Na2Zn3(SeO3)4 (C2/c, #15) was studied in r2SCAN, where its nearest neighbours (Se–O) equals 1.66 Å, its nearest neighbours (Zn–O) equals 1.94 Å and its nearest neighbours (Na–O) equals 2.37 Å.

RuNb4S8 (P63/mmc) was studied in r2SCAN, where its nearest neighbours (Ru–S) equals 2.40 Å and its nearest neighbours (Nb–S) equals 2.45 Å.

Within r2SCAN, Cs2KGaH6 (Fm-3m, #225) is found to have a nearest neighbours (Ga–H) of 1.78 Å, a nearest neighbours (K–H) of 2.64 Å and a nearest neighbours (Cs–H) of 3.16 Å.

LaMg2Co (Cmcm, #63) was studied in r2SCAN, where its nearest neighbours (Mg–Co) equals 2.76 Å and its nearest neighbours (La–Co) equals 2.97 Å.

LaMg2MnH8 (P-3m1, #164) was studied in r2SCAN, where its nearest neighbours (Mn–H) equals 1.62 Å, its nearest neighbours (Mg–H) equals 2.01 Å and its nearest neighbours (La–H) equals 2.48 Å.

Within r²SCAN+rVV10, NaPb2SbBr8 (P2/m) is found to have a nearest neighbours (Sb–Br) of 2.81 Å, a nearest neighbours (Pb–Br) of 2.92 Å and a nearest neighbours (Na–Br) of 2.95 Å.

Within r²SCAN+rVV10, Li3Tl3ZnBr8 (R-3m, #166) is found to have a nearest neighbours (Zn–Br) of 2.65 Å, a nearest neighbours (Li–Br) of 2.73 Å and a nearest neighbours (Tl–Br) of 3.27 Å.

Ca3ZnIn2 (Cmmm, #65) was studied in r2SCAN, where its nearest neighbours (Ca–Zn) equals 3.18 Å and its nearest neighbours (Ca–In) equals 3.28 Å.

MgHfGa (P63/mmc) was studied in r2SCAN, where its nearest neighbours (Mg–Ga) equals 2.63 Å and its nearest neighbours (Hf–Ga) equals 3.05 Å.

Within r2SCAN, Na2Hf(PO4)2 (P-3, #147) is found to have a nearest neighbours (P–O) of 1.50 Å, a nearest neighbours (Hf–O) of 2.07 Å and a nearest neighbours (Na–O) of 2.21 Å.

Within r2SCAN, Ta4CrMn3 (P4/mmm, #123) is found to have a nearest neighbours (Ta–Mn) of 2.64 Å and a nearest neighbours (Ta–Cr) of 2.67 Å.

LaCoSn (C2/m) was studied in r2SCAN, where its nearest neighbours (La–Co) equals 2.39 Å and its nearest neighbours (Co–Sn) equals 2.60 Å.

Rb2BiNpO6 (Fm-3m, #225) was studied in r2SCAN, where its nearest neighbours (Np–O) equals 2.02 Å, its nearest neighbours (Bi–O) equals 2.34 Å and its nearest neighbours (Rb–O) equals 3.09 Å.

Cu2AuSnSe4 (I-42m, #121) was studied in r2SCAN, where its nearest neighbours (Cu–Se) equals 2.40 Å, its nearest neighbours (Au–Se) equals 2.57 Å and its nearest neighbours (Sn–Se) equals 2.59 Å.

CaPd4Zn2Ga (R-3m) was studied in r2SCAN, where its nearest neighbours (Pd–Ga) equals 2.44 Å, its nearest neighbours (Pd–Zn) equals 2.55 Å and its nearest neighbours (Ca–Pd) equals 3.00 Å.

Within r2SCAN, Rb2KPu2O7 (I4/mmm) is found to have a nearest neighbours (Pu–O) of 1.93 Å, a nearest neighbours (Rb–O) of 2.92 Å and a nearest neighbours (K–O) of 2.97 Å.

Within r2SCAN, AgZn3Ga12 (C2/m, #12) is found to have a nearest neighbours (Ag–Ga) of 2.67 Å, a nearest neighbours (Ga–Ga) of 2.67 Å and a nearest neighbours (Zn–Ga) of 2.67 Å.

SrFe3Cl12 (R3c) was studied in r²SCAN+U+rVV10, where its nearest neighbours (Fe–Cl) equals 2.15 Å and its nearest neighbours (Sr–Cl) equals 2.97 Å.

CoNi2Rh9 (P4/mmm, #123) was studied in r2SCAN, where its nearest neighbours (Co–Rh) equals 2.64 Å, its nearest neighbours (Ni–Rh) equals 2.64 Å and its nearest neighbours (Rh–Rh) equals 2.64 Å.

Ba8MgZn2 (C2/m, #12) was studied in r2SCAN, where its nearest neighbours (Ba–Zn) equals 3.31 Å and its nearest neighbours (Ba–Mg) equals 3.71 Å.

Within r²SCAN+rVV10, C10H8HgI2N2S2 (C2/c, #15) is found to have a nearest neighbours (H–C) of 1.08 Å, a nearest neighbours (N–C) of 1.33 Å, a nearest neighbours (C–C) of 1.38 Å, a nearest neighbours (C–S) of 1.77 Å, a nearest neighbours (N–Hg) of 2.45 Å and a nearest neighbours (Hg–I) of 2.69 Å.

Sr3MoO6 (P2_1/c, #14) was studied in r2SCAN, where its nearest neighbours (Mo–O) equals 1.92 Å and its nearest neighbours (Sr–O) equals 2.42 Å.

Within r2SCAN, Y3AuZn2 (P4/mmm) is found to have a nearest neighbours (Y–Zn) of 3.06 Å and a nearest neighbours (Y–Au) of 3.10 Å.

Nb8Ni2PdSb4 (I-42m, #121) was studied in r2SCAN, where its nearest neighbours (Ni–Ni) equals 2.45 Å, its nearest neighbours (Nb–Ni) equals 2.61 Å and its nearest neighbours (Pd–Sb) equals 2.63 Å.

Within r2SCAN, Mg6Rh5Au (Cmmm, #65) is found to have a nearest neighbours (Mg–Rh) of 2.65 Å and a nearest neighbours (Mg–Au) of 2.73 Å.

Co3Sb(PO4)4 (Pm, #6) was studied in r²SCAN+U, where its nearest neighbours (P–O) equals 1.46 Å, its nearest neighbours (Co–O) equals 1.85 Å and its nearest neighbours (Sb–O) equals 1.93 Å.

Within r2SCAN, Hf2FeZn (P4/mmm) is found to have a nearest neighbours (Hf–Fe) of 2.75 Å and a nearest neighbours (Hf–Zn) of 2.86 Å.

Within r²SCAN+U, Li4SrCu3F12 (Im-3, #204) is found to have a nearest neighbours (Cu–F) of 1.91 Å, a nearest neighbours (Li–F) of 1.99 Å and a nearest neighbours (Sr–F) of 2.64 Å.

Within r2SCAN, BaRh4As2 (P4_2/mnm, #136) is found to have a nearest neighbours (Rh–As) of 2.52 Å and a nearest neighbours (Ba–As) of 3.07 Å.

Li3Mn3CrO8 (C2/m, #12) was studied in r²SCAN+U, where its nearest neighbours (Mn–O) equals 1.90 Å, its nearest neighbours (Cr–O) equals 1.97 Å and its nearest neighbours (Li–O) equals 2.04 Å.

Cs4K3NaBr8 (R-3m, #166) was studied in r²SCAN+rVV10, where its nearest neighbours (Na–Br) equals 3.15 Å, its nearest neighbours (K–Br) equals 3.27 Å and its nearest neighbours (Cs–Br) equals 3.54 Å.

Within r2SCAN, ZrIrSi (P-62m, #189) is found to have a nearest neighbours (Ir–Si) of 2.48 Å and a nearest neighbours (Zr–Si) of 2.75 Å.